First-principles data

With rVV10, we obtain for methane (CH4) (I-43m) (under 1 GPa) a theoretical bandgap energy of 7.80 eV.